First-principles data

ZrHfO$_{4}$ (Pc), substitutional gallium impurity at the hafnium site adjacent to a substitutional nitrogen impurity at the oxygen site (Ga$_\text{Hf}$–N$_\text{O}$), polar orthorhombic phase, Hf and Zr in alternate (001) planes, charge -1, spin 1/2, on the O site with 2 Hf and 1 Zr at a mean 2.11 Å, about C1 symmetry, nucleus: Zr with 6 O at 2.02 to 2.31 Å and 1 N at 2.25 Å, 2.25 Å from the atom with the most spin | r2SCAN on HSE06 geometries (remark: this charge is never the stable one; the isotropic part lacks core polarization; in a test radical the isotropic part was over 25% off the all-electron value) | b(⁹¹Zr) (axial hf coupling, A∥ = a + 2b): -0.75 MHz
m-ZrO$_{2}$, substitutional niobium impurity at the zirconium site adjacent to the oxygen vacancy (Nb$_\text{Zr}$–V$_\text{O}$), charge -2, spin 1/2, on the O site with 4 Zr at a mean 2.21 Å, about C1 symmetry, nucleus: Zr with 6 O at 2.11 to 2.24 Å, 3.12 Å from the atom with the most spin | HSE06 (remark: hardly checked against measurements for such a metal; the isotropic part lacks core polarization) | b(⁹¹Zr) (axial hf coupling, A∥ = a + 2b): 3.71 MHz